Relaxed structures from a DFT study of Y on Al's site next to a vacancy of O in Al2O3 (R-3c)

They can include metastable forms and reference structures, such as a clean host or a free molecule. Learned potentials proposed many of the starting structures, and made any amorphous part.

A periodic cell (Al75O113Y, charge +1, net moment 1 μB), relaxed in DD-r2SCAN (32.2% exact exchange):
189
Lattice="4.7188 10.8976 -4.2966 7.0782 -9.5354 -4.2966 -11.797 -1.3622 -4.2966" pbc="T T T"
O -0.721 -1.478 -11.813
O 1.647 0.095 -11.797
O -0.911 1.362 -11.82
Al -0.001 0.005 -10.983
Al 0.005 -2.714 -10.496
Al -2.355 1.365 -10.511
Al 2.354 1.364 -10.502
O -3.79 -4.089 -9.678
O 0.917 -4.075 -9.658
O -1.636 -2.816 -9.667
O 3.077 -2.825 -9.674
O -3.994 -1.254 -9.674
O 0.724 -1.244 -9.662
O 5.44 -1.248 -9.674
O -1.443 0.009 -9.666
O 3.273 0.008 -9.664
O -3.994 1.252 -9.667
O 0.725 1.255 -9.656
O 5.44 1.254 -9.672
O -1.633 2.834 -9.659
O 3.08 2.833 -9.66
O -3.802 4.082 -9.66
O 0.916 4.084 -9.657
O -1.63 5.332 -9.665
O -1.581 -5.267 -9.634
Al -4.706 -5.445 -8.822
Al 0.038 -5.432 -8.795
Al 2.361 -1.354 -8.837
Al -2.36 -1.349 -8.838
Al 7.072 -1.343 -8.836
Al -4.71 2.72 -8.831
Al 0 2.723 -8.838
Al 4.723 2.725 -8.838
Al -2.36 6.807 -8.84
Al -4.717 -8.182 -8.414
Al -4.714 0.002 -8.362
Al -0.004 -0.001 -8.357
Al 4.722 -0.001 -8.362
Al 9.439 0.002 -8.356
Al -2.361 4.085 -8.355
Al 2.362 4.086 -8.354
Al -2.347 -4.065 -8.331
Al 2.339 -4.063 -8.35
Al -4.721 8.162 -8.347
O -0.914 -9.531 -7.525
O -3.081 -8.292 -7.519
O -5.423 -6.701 -7.526
O -0.73 -6.7 -7.523
O -3.258 -5.432 -7.504
O 1.442 -5.446 -7.513
O -5.436 -4.197 -7.521
O -0.715 -4.19 -7.499
O 3.928 -4.162 -7.512
O -3.087 -2.61 -7.519
O 1.622 -2.595 -7.518
O 6.352 -2.579 -7.528
O -5.627 -1.366 -7.525
O -0.918 -1.362 -7.522
O 3.8 -1.356 -7.523
O 8.525 -1.372 -7.528
O -3.089 -0.111 -7.531
O 1.627 -0.094 -7.501
O 6.359 -0.1 -7.525
O -5.443 1.472 -7.52
O -0.716 1.474 -7.499
O 4.005 1.475 -7.523
O 8.717 1.47 -7.519
O -3.266 2.722 -7.506
O 1.445 2.726 -7.493
O 6.167 2.726 -7.517
O -5.44 3.973 -7.512
O -0.714 3.974 -7.497
O 3.995 3.971 -7.507
O 8.713 3.974 -7.508
O -7.809 5.545 -7.514
O 1.623 5.535 -7.488
O -3.083 5.559 -7.523
O -5.638 6.801 -7.515
O -0.919 6.824 -7.533
O -3.085 8.063 -7.52
Al -7.063 -6.816 -6.689
Al -2.366 -6.817 -6.682
Al 2.361 -6.809 -6.677
Al -4.722 -2.731 -6.684
Al -0.007 -2.716 -6.674
Al 4.71 -2.726 -6.687
Al 9.439 -2.695 -6.67
Al -7.068 1.342 -6.683
Al -2.363 1.346 -6.686
Al 2.379 1.367 -6.723
Al 7.089 1.363 -6.688
Al 4.731 5.445 -6.687
Al -4.716 5.451 -6.679
Al -0.031 5.476 -6.712
Al -2.365 9.539 -6.687
Al 2.356 -9.538 -6.209
Al -4.714 -5.453 -6.208
Al -0.004 -5.446 -6.19
Al 4.711 -5.443 -6.184
Al -7.079 -1.377 -6.207
Al -2.373 -1.376 -6.22
Al 2.356 -1.378 -6.218
Al 7.08 -1.359 -6.213
Al -4.723 2.725 -6.207
Al -0.009 2.715 -6.215
Al 4.745 2.72 -6.218
Al -2.374 6.827 -6.221
Al 2.362 6.814 -6.218
Al 7.087 6.804 -6.204
Al -9.318 2.838 -6.071
O 3.081 -8.065 -5.372
O 0.911 -6.81 -5.369
O 5.619 -6.793 -5.353
O -1.639 -5.564 -5.358
O 3.075 -5.559 -5.364
O -8.712 -3.982 -5.37
O -3.997 -3.982 -5.366
O 0.727 -3.978 -5.36
O 5.444 -3.967 -5.363
O -6.167 -2.731 -5.38
O -1.449 -2.731 -5.373
O 3.273 -2.72 -5.365
O -8.709 -1.483 -5.37
O -4.007 -1.48 -5.377
O 0.725 -1.476 -5.367
O 5.452 -1.48 -5.377
O -6.368 0.109 -5.377
O -1.662 0.09 -5.404
O 3.108 0.094 -5.397
O -8.54 1.355 -5.399
O -3.819 1.356 -5.372
O 5.639 1.358 -5.373
O -6.369 2.616 -5.371
O 3.093 2.6 -5.366
O -4.009 4.201 -5.375
O 5.437 4.193 -5.358
O -1.443 5.465 -5.413
O 3.288 5.465 -5.371
O 0.727 6.68 -5.364
O 5.446 6.695 -5.366
O 3.077 8.269 -5.364
O 0.908 9.527 -5.377
O 7.907 -5.527 -5.33
O 0.894 1.392 -5.26
O -1.619 2.616 -5.317
O 0.728 4.1 -5.222
Al 2.446 4.123 -4.577
Al 4.725 -8.163 -4.54
Al -2.364 -4.088 -4.539
Al 2.367 -4.086 -4.529
Al -0.055 -0.065 -4.526
Al -9.436 -0.023 -4.517
Al -4.74 -0.017 -4.536
Al 4.768 -0.026 -4.541
Al -2.397 4.129 -4.534
Al 4.714 8.164 -4.529
Al 2.366 -6.812 -4.056
Al 0.007 -2.764 -4.052
Al -4.723 -2.722 -4.068
Al 4.722 -2.735 -4.059
Al 2.458 1.242 -4.146
Al -2.431 1.333 -4.072
Al -0.021 5.518 -4.084
Al 4.746 5.461 -4.056
Al -7.073 1.365 -4.049
O -1.052 4.302 -3.25
O 1.64 -5.342 -3.216
O -0.922 -4.112 -3.224
O 3.811 -4.092 -3.219
O -3.09 -2.851 -3.221
O 1.645 -2.84 -3.218
O -5.459 -1.257 -3.232
O -0.715 -1.336 -3.206
O 3.996 -1.253 -3.23
O -3.309 -0.03 -3.23
O 1.444 0.025 -3.212
O -0.864 1.023 -3.24
O 4.013 1.239 -3.233
O -5.445 1.255 -3.225
O -3.084 2.837 -3.221
O 3.784 4.073 -3.21
O 1.627 5.241 -3.189
Y 0.206 2.73 -2.801
Al -2.367 -1.376 -2.39
Al 2.363 -1.371 -2.375
Al -0.023 -0.053 -1.874
O 0.919 -1.385 -1.067
O -1.651 -0.134 -1.06
O 0.745 1.403 -1.045

A periodic cell (Al75O113Y), relaxed in DD-r2SCAN (32.2% exact exchange):
189
Lattice="4.7188 10.8976 -4.2966 7.0782 -9.5354 -4.2966 -11.797 -1.3622 -4.2966" pbc="T T T"
O -0.725 -1.467 -11.813
O 1.64 0.104 -11.801
O -0.923 1.375 -11.821
Al -0.005 0.013 -10.987
Al -0.001 -2.718 -10.502
Al -2.358 1.369 -10.508
Al 2.352 1.366 -10.51
O -1.62 -5.323 -9.659
O -3.804 -4.077 -9.668
O 0.916 -4.083 -9.664
O -1.636 -2.831 -9.668
O 3.078 -2.823 -9.668
O -3.992 -1.249 -9.674
O 0.72 -1.246 -9.662
O 5.436 -1.24 -9.672
O -1.446 0.007 -9.667
O 3.269 0.006 -9.666
O -3.99 1.255 -9.663
O 0.719 1.255 -9.662
O 5.439 1.257 -9.674
O -1.636 2.837 -9.659
O 3.075 2.834 -9.665
O -3.8 4.086 -9.657
O 0.911 4.087 -9.659
O -1.634 5.337 -9.665
Al -4.71 -5.439 -8.822
Al 0.01 -5.448 -8.824
Al -2.358 -1.361 -8.84
Al 2.356 -1.352 -8.831
Al 7.073 -1.345 -8.834
Al -4.711 2.722 -8.827
Al -0.001 2.726 -8.836
Al 4.712 2.723 -8.836
Al -2.361 6.812 -8.839
Al -4.716 -8.169 -8.423
Al -2.353 -4.084 -8.353
Al 2.338 -4.073 -8.355
Al -4.716 0 -8.361
Al -0.002 -0.001 -8.357
Al 4.718 0.004 -8.361
Al 9.435 0.005 -8.355
Al -2.358 4.091 -8.351
Al 2.359 4.085 -8.354
Al -4.724 8.176 -8.353
O -0.915 -9.533 -7.518
O -3.085 -8.283 -7.52
O -5.435 -6.696 -7.519
O -0.724 -6.698 -7.515
O -3.267 -5.431 -7.5
O 1.447 -5.449 -7.514
O -5.444 -4.194 -7.518
O -0.718 -4.196 -7.515
O 3.951 -4.163 -7.493
O -3.084 -2.616 -7.522
O 1.626 -2.603 -7.518
O 6.336 -2.565 -7.521
O -5.618 -1.37 -7.525
O -0.917 -1.366 -7.526
O 8.521 -1.362 -7.521
O 3.796 -1.35 -7.517
O -3.087 -0.117 -7.532
O 1.629 -0.097 -7.505
O 6.355 -0.093 -7.524
O -5.422 1.477 -7.516
O -0.724 1.475 -7.505
O 4.001 1.471 -7.53
O 8.711 1.476 -7.519
O -3.249 2.725 -7.494
O 1.442 2.723 -7.509
O 6.164 2.725 -7.519
O -5.412 3.985 -7.514
O -0.723 3.974 -7.501
O 3.998 3.976 -7.523
O 8.695 3.98 -7.502
O 1.623 5.542 -7.498
O -7.801 5.567 -7.516
O -3.085 5.568 -7.526
O -5.634 6.813 -7.514
O -0.918 6.819 -7.53
O -3.087 8.069 -7.522
Al -7.07 -6.813 -6.685
Al -2.367 -6.814 -6.686
Al 2.349 -6.818 -6.675
Al -4.72 -2.73 -6.684
Al -0.007 -2.724 -6.681
Al 4.713 -2.698 -6.675
Al 9.432 -2.727 -6.683
Al -2.36 1.334 -6.694
Al -7.059 1.368 -6.685
Al 2.375 1.372 -6.686
Al 7.083 1.367 -6.684
Al 4.716 5.442 -6.676
Al -4.711 5.46 -6.678
Al -0.019 5.46 -6.681
Al -2.368 9.544 -6.685
Al 2.354 -9.54 -6.209
Al -4.718 -5.453 -6.208
Al -0.009 -5.451 -6.202
Al 4.63 -5.387 -6.154
Al -7.077 -1.364 -6.209
Al -2.37 -1.384 -6.222
Al 2.352 -1.361 -6.208
Al 7.081 -1.352 -6.209
Al -9.384 2.734 -6.178
Al -4.705 2.739 -6.199
Al 0.004 2.718 -6.216
Al 4.738 2.726 -6.219
Al -2.374 6.839 -6.227
Al 2.354 6.803 -6.201
Al 7.081 6.807 -6.198
O 3.073 -8.06 -5.372
O 0.905 -6.814 -5.37
O -1.643 -5.562 -5.363
O 3.036 -5.547 -5.354
O -8.715 -3.977 -5.371
O -4.001 -3.98 -5.366
O 0.716 -3.981 -5.364
O 5.434 -3.954 -5.365
O -6.168 -2.726 -5.377
O -1.454 -2.738 -5.377
O 3.266 -2.715 -5.361
O -8.714 -1.472 -5.372
O -4.002 -1.481 -5.375
O 0.719 -1.485 -5.374
O 5.443 -1.465 -5.371
O -6.35 0.108 -5.376
O -1.657 0.088 -5.413
O 3.091 0.107 -5.371
O -8.495 1.363 -5.356
O -3.804 1.359 -5.368
O 5.643 1.364 -5.374
O -6.335 2.617 -5.359
O 3.112 2.608 -5.409
O -3.984 4.208 -5.355
O 5.454 4.2 -5.373
O -1.464 5.487 -5.412
O 3.281 5.451 -5.367
O 0.712 6.695 -5.364
O 5.444 6.704 -5.362
O 3.072 8.273 -5.361
O 0.907 9.533 -5.374
O 5.558 -6.748 -5.331
O 7.855 -5.511 -5.332
O 0.899 1.374 -5.313
O -1.584 2.626 -5.267
O 0.712 4.151 -5.295
Al 4.711 -8.161 -4.531
Al -2.369 -4.093 -4.531
Al 2.344 -4.071 -4.515
Al -0.03 -0.056 -4.532
Al -9.449 0 -4.538
Al -4.739 -0.02 -4.535
Al 4.743 -0.003 -4.533
Al 2.422 4.084 -4.53
Al -2.353 4.159 -4.499
Al 4.711 8.175 -4.529
Al -0.007 -2.761 -4.053
Al -4.723 -2.727 -4.062
Al -2.427 1.312 -4.084
Al 2.42 1.32 -4.074
Al -7.081 1.363 -4.057
Al -0.064 5.5 -4.057
Al 4.752 5.472 -4.051
Al 2.347 -6.807 -4.047
Al 4.715 -2.72 -4.049
O -0.863 1.003 -3.252
O 1.63 -5.336 -3.211
O -0.925 -4.111 -3.22
O 3.805 -4.089 -3.219
O -3.091 -2.849 -3.219
O 1.636 -2.841 -3.218
O -5.458 -1.259 -3.229
O -0.72 -1.341 -3.21
O 3.994 -1.252 -3.221
O -3.31 -0.033 -3.23
O 1.44 -0.001 -3.22
O 4.041 1.238 -3.23
O -5.442 1.252 -3.225
O -3.051 2.838 -3.2
O 1.925 2.829 -3.245
O 3.883 4.138 -3.203
O 1.621 5.316 -3.212
Y -0.095 2.871 -2.807
Al -2.358 -1.377 -2.388
Al 2.355 -1.363 -2.382
Al -0.007 -0.015 -1.886
O 0.914 -1.373 -1.067
O -1.652 -0.122 -1.063
O 0.717 1.432 -1.041

A periodic cell (Al75O113Y, charge +2), relaxed in r2SCAN:
189
Lattice="4.7594 10.9914 -4.332 7.1392 -9.6175 -4.332 -11.8986 -1.3739 -4.332" pbc="T T T"
O -0.715 -1.491 -11.901
O 1.664 0.11 -11.914
O -0.929 1.358 -11.91
Al 0.019 -0.003 -11.088
Al 0.018 -2.75 -10.59
Al -2.369 1.386 -10.587
Al 2.368 1.393 -10.593
O -1.659 -5.377 -9.755
O 0.749 -1.256 -9.765
O 5.604 -1.325 -9.799
O -1.646 2.871 -9.752
O -3.83 4.132 -9.754
O -3.839 -4.115 -9.714
O 0.925 -4.12 -9.748
O -1.65 -2.867 -9.749
O 3.113 -2.857 -9.749
O -4.028 -1.257 -9.72
O -1.465 0.002 -9.739
O 3.32 -0.006 -9.742
O -4.016 1.25 -9.726
O 0.728 1.266 -9.747
O 5.471 1.259 -9.705
O 3.104 2.863 -9.74
O 0.923 4.115 -9.74
O -1.63 5.419 -9.741
Al -2.37 -1.387 -8.977
Al -4.779 -5.525 -8.917
Al -0.002 -5.496 -8.909
Al 2.392 -1.381 -8.914
Al -4.748 2.759 -8.903
Al -0.006 2.753 -8.905
Al 4.749 2.765 -8.894
Al -2.248 6.985 -8.931
Al 7.14 -1.369 -8.69
Al 0.041 0.019 -8.457
Al -4.77 -8.256 -8.418
Al -2.382 -4.143 -8.406
Al 2.389 -4.138 -8.437
Al -4.751 0.013 -8.418
Al 4.751 0.045 -8.393
Al 9.559 -0.009 -8.398
Al 2.383 4.143 -8.429
Al -2.388 4.157 -8.438
Al -4.735 8.237 -8.433
O -0.821 -1.412 -7.661
O -0.939 -9.597 -7.576
O -3.124 -8.357 -7.575
O -5.497 -6.777 -7.583
O -0.736 -6.75 -7.579
O -3.31 -5.526 -7.614
O 1.449 -5.488 -7.582
O -5.538 -4.295 -7.642
O -0.732 -4.231 -7.581
O 4.032 -4.24 -7.591
O 1.691 -2.641 -7.592
O 3.873 -1.372 -7.6
O 1.671 -0.11 -7.595
O -5.486 1.477 -7.556
O -0.727 1.464 -7.575
O 4.026 1.501 -7.561
O 8.776 1.457 -7.592
O -3.297 2.766 -7.605
O 1.453 2.76 -7.573
O 6.215 2.751 -7.563
O -5.489 4.009 -7.583
O -0.739 3.988 -7.584
O 4.027 4.022 -7.575
O 8.785 3.997 -7.573
O -7.863 5.611 -7.584
O -3.105 5.61 -7.569
O 1.634 5.64 -7.589
O -5.669 6.868 -7.59
O -3.081 8.143 -7.583
O 6.428 -2.654 -7.55
O -3.102 -2.594 -7.538
O 8.606 -1.359 -7.547
O -3.11 -0.138 -7.469
O 6.397 -0.114 -7.538
O -0.919 6.83 -7.526
O -5.556 -1.331 -7.449
Al 0.006 8.204 -6.857
Al -4.834 -2.928 -6.795
Al 0.088 -2.807 -6.757
Al -0.002 5.419 -6.753
Al -4.76 5.493 -6.756
Al -7.143 -6.868 -6.746
Al -2.382 -6.872 -6.746
Al 2.358 -6.864 -6.747
Al 4.746 -2.767 -6.747
Al 9.534 -2.755 -6.73
Al -7.18 1.395 -6.744
Al -2.374 1.436 -6.729
Al 2.375 1.384 -6.743
Al 7.14 1.392 -6.731
Al 4.781 5.499 -6.749
Al -2.459 9.651 -6.723
Al -2.082 -1.377 -6.439
Al 2.338 -9.551 -6.285
Al -4.747 -5.535 -6.26
Al 4.745 -5.511 -6.251
Al -7.212 -1.37 -6.304
Al 2.381 -1.365 -6.268
Al 0.014 2.736 -6.253
Al -9.544 2.756 -6.252
Al -4.768 2.766 -6.255
Al -2.415 6.801 -6.264
Al 2.46 6.862 -6.279
Al -0.021 -5.511 -6.248
Al 7.134 -1.377 -6.157
Al 4.756 2.759 -6.244
Al 7.162 6.889 -6.248
O -4.005 -4.011 -5.571
O -6.158 -2.618 -5.488
O 0.71 6.912 -5.533
O 0.835 9.528 -5.485
O 3.102 -8.137 -5.403
O 0.913 -6.865 -5.402
O 5.67 -6.884 -5.411
O -1.67 -5.592 -5.414
O 3.1 -5.611 -5.415
O 7.845 -5.61 -5.432
O -8.737 -3.984 -5.425
O 0.722 -4.013 -5.419
O 5.474 -4.015 -5.438
O -1.476 -2.727 -5.418
O 3.296 -2.745 -5.427
O -8.817 -1.479 -5.428
O 0.723 -1.491 -5.435
O 5.486 -1.469 -5.388
O -6.599 0.139 -5.447
O -1.682 0.052 -5.399
O 3.093 0.116 -5.438
O -8.647 1.408 -5.419
O 0.914 1.366 -5.415
O 5.688 1.367 -5.395
O -3.768 1.467 -5.435
O -6.419 2.642 -5.418
O -1.613 2.631 -5.403
O 3.099 2.643 -5.414
O -4.027 4.241 -5.418
O 5.494 4.234 -5.407
O 0.736 4.27 -5.419
O -1.439 5.479 -5.388
O 3.306 5.501 -5.416
O 5.5 6.761 -5.419
O 3.114 8.361 -5.404
Y -4.675 -0.432 -4.903
Al 4.748 -8.247 -4.568
Al -2.49 -4.085 -4.622
Al 2.376 -4.133 -4.571
Al -9.522 0.015 -4.578
Al 0.009 -0.008 -4.552
Al 4.712 0.016 -4.61
Al -2.388 4.103 -4.569
Al 2.386 4.131 -4.571
Al 4.783 8.238 -4.57
Al 2.376 -6.87 -4.088
Al 0.002 -2.76 -4.092
Al 4.722 -2.76 -4.118
Al -7.129 1.388 -4.084
Al -2.396 1.387 -4.059
Al 2.362 1.389 -4.098
Al -0.038 5.446 -4.058
Al 4.766 5.499 -4.093
O 1.655 -5.381 -3.252
O 3.834 -4.124 -3.258
O 1.657 -2.858 -3.257
O -3.111 -2.779 -3.265
O 4.034 -1.243 -3.281
O 1.463 0.005 -3.254
O 4.029 1.262 -3.292
O 1.634 2.873 -3.261
O 3.82 4.138 -3.257
O 1.628 5.417 -3.273
O -0.928 -4.11 -3.25
O -0.695 -1.269 -3.243
O -3.252 -0.013 -3.197
O -0.735 1.247 -3.244
O -5.513 1.267 -3.221
O -3.119 2.861 -3.24
O -0.935 4.096 -3.24
O -5.541 -1.305 -3.108
Al 2.374 -1.378 -2.412
Al -2.3 -1.342 -2.389
Al -0.008 2.734 -2.4
Al 0.022 0.001 -1.909
O 0.927 -1.382 -1.084
O -1.654 -0.133 -1.06
O 0.72 1.484 -1.079

A periodic cell (Al75O113Y, charge +1, net moment 1 μB), relaxed in r2SCAN:
189
Lattice="4.7594 10.9914 -4.332 7.1392 -9.6175 -4.332 -11.8986 -1.3739 -4.332" pbc="T T T"
O -0.727 -1.491 -11.91
O 1.661 0.096 -11.895
O -0.918 1.374 -11.918
Al -0.001 0.005 -11.076
Al 0.005 -2.737 -10.58
Al -2.375 1.377 -10.595
Al 2.374 1.376 -10.586
O -3.823 -4.123 -9.757
O 3.104 -2.85 -9.753
O -4.029 -1.265 -9.754
O 5.487 -1.259 -9.753
O 5.487 1.264 -9.752
O -1.596 -5.314 -9.713
O 0.925 -4.111 -9.737
O -1.649 -2.841 -9.746
O 0.73 -1.255 -9.741
O -1.455 0.009 -9.745
O 3.302 0.008 -9.743
O -4.028 1.262 -9.746
O 0.731 1.266 -9.736
O -1.647 2.859 -9.738
O 3.107 2.858 -9.74
O -3.834 4.117 -9.74
O 0.923 4.12 -9.736
O -1.644 5.378 -9.744
Al -4.747 -5.491 -8.897
Al 0.038 -5.479 -8.87
Al -2.38 -1.361 -8.913
Al 2.382 -1.366 -8.912
Al 7.132 -1.355 -8.911
Al -4.751 2.743 -8.906
Al 0 2.746 -8.913
Al 4.764 2.749 -8.913
Al -2.381 6.866 -8.915
Al -4.758 -8.252 -8.482
Al -2.367 -4.101 -8.397
Al 2.359 -4.098 -8.416
Al -4.755 0.002 -8.429
Al -0.004 -0.001 -8.423
Al 4.763 -0.001 -8.429
Al 9.52 0.002 -8.423
Al -2.382 4.12 -8.422
Al 2.382 4.121 -8.421
Al -4.761 8.232 -8.413
O -0.922 -9.613 -7.587
O -3.108 -8.363 -7.582
O -5.471 -6.759 -7.588
O -0.736 -6.758 -7.585
O -3.286 -5.479 -7.566
O 1.455 -5.493 -7.575
O -5.483 -4.233 -7.583
O -0.721 -4.226 -7.56
O 3.964 -4.199 -7.575
O -3.113 -2.632 -7.58
O 1.636 -2.617 -7.579
O 6.407 -2.602 -7.59
O -5.676 -1.378 -7.587
O -0.926 -1.374 -7.584
O 3.833 -1.367 -7.585
O 8.598 -1.384 -7.59
O -3.115 -0.112 -7.592
O 1.641 -0.094 -7.562
O 6.413 -0.101 -7.587
O -5.49 1.484 -7.581
O -0.722 1.487 -7.561
O 4.04 1.487 -7.585
O 8.792 1.483 -7.581
O -3.294 2.745 -7.568
O 1.458 2.749 -7.555
O 6.221 2.749 -7.579
O -5.487 4.007 -7.573
O -0.72 4.009 -7.558
O 4.03 4.005 -7.569
O 8.788 4.008 -7.57
O -7.876 5.594 -7.576
O -3.11 5.608 -7.585
O -5.687 6.86 -7.577
O -0.928 6.884 -7.596
O -3.112 8.133 -7.582
O 1.637 5.583 -7.549
Al 2.4 1.379 -6.781
Al -0.033 5.525 -6.771
Al -7.124 -6.875 -6.746
Al -2.386 -6.876 -6.739
Al 2.381 -6.868 -6.733
Al -4.763 -2.754 -6.741
Al -0.007 -2.739 -6.731
Al 4.751 -2.75 -6.744
Al 9.521 -2.718 -6.726
Al -7.13 1.354 -6.739
Al -2.384 1.357 -6.743
Al 7.151 1.374 -6.746
Al -4.756 5.498 -6.735
Al 4.771 5.491 -6.744
Al -2.385 9.621 -6.744
Al 2.377 -9.619 -6.258
Al -4.755 -5.5 -6.257
Al -7.14 -1.389 -6.255
Al -2.393 -1.388 -6.269
Al 2.376 -1.39 -6.267
Al 7.141 -1.371 -6.262
Al -4.764 2.748 -6.256
Al -0.009 2.739 -6.263
Al 4.787 2.744 -6.268
Al -2.394 6.886 -6.269
Al 2.382 6.872 -6.267
Al 7.148 6.863 -6.253
Al -0.004 -5.493 -6.239
Al 4.753 -5.492 -6.232
Al -9.402 2.862 -6.122
O -1.455 5.511 -5.457
O 3.107 -8.135 -5.416
O 0.919 -6.869 -5.413
O 5.668 -6.853 -5.396
O -1.654 -5.612 -5.402
O 3.102 -5.607 -5.408
O 7.972 -5.574 -5.375
O -8.788 -4.016 -5.414
O -4.031 -4.016 -5.411
O 0.733 -4.012 -5.404
O 5.491 -4.001 -5.407
O -6.22 -2.755 -5.424
O -1.462 -2.754 -5.417
O 3.302 -2.743 -5.409
O -8.784 -1.496 -5.414
O -4.041 -1.493 -5.421
O 0.731 -1.489 -5.411
O 5.499 -1.493 -5.422
O -6.422 0.11 -5.421
O -1.676 0.091 -5.448
O 3.135 0.095 -5.441
O -8.614 1.367 -5.444
O -3.852 1.367 -5.416
O 5.688 1.369 -5.418
O -6.423 2.638 -5.415
O -1.634 2.639 -5.362
O 3.121 2.623 -5.411
O -4.043 4.237 -5.419
O 5.484 4.229 -5.402
O 3.316 5.51 -5.416
O 0.733 6.737 -5.409
O 5.493 6.753 -5.41
O 3.103 8.34 -5.408
O 0.916 9.609 -5.422
O 0.9 1.402 -5.305
O 0.735 4.133 -5.261
Al 4.766 -8.234 -4.579
Al -2.384 -4.123 -4.579
Al 2.387 -4.122 -4.569
Al -0.055 -0.065 -4.565
Al -9.518 -0.022 -4.557
Al -4.781 -0.017 -4.575
Al 4.809 -0.026 -4.58
Al -2.417 4.163 -4.573
Al 2.467 4.156 -4.614
Al 4.755 8.235 -4.568
Al 2.478 1.253 -4.178
Al 2.387 -6.87 -4.087
Al 0.007 -2.787 -4.083
Al 4.763 -2.759 -4.091
Al -4.764 -2.745 -4.1
Al -2.451 1.346 -4.103
Al -7.134 1.377 -4.08
Al 4.787 5.509 -4.088
Al -0.02 5.564 -4.116
O -0.93 -4.147 -3.25
O -5.506 -1.268 -3.259
O 4.031 -1.264 -3.256
O -3.337 -0.03 -3.256
O -0.869 1.034 -3.266
O -5.491 1.265 -3.251
O 4.047 1.25 -3.259
O -1.06 4.335 -3.276
O 1.654 -5.388 -3.242
O 3.844 -4.127 -3.245
O -3.117 -2.876 -3.248
O 1.658 -2.865 -3.244
O -0.721 -1.345 -3.233
O 1.456 0.022 -3.239
O -3.111 2.861 -3.247
O 3.818 4.109 -3.236
O 1.642 5.292 -3.217
Y 0.209 2.754 -2.825
Al -2.388 -1.388 -2.411
Al 2.384 -1.383 -2.396
Al -0.022 -0.052 -1.887
O 0.927 -1.396 -1.076
O -1.665 -0.135 -1.069
O 0.752 1.416 -1.054
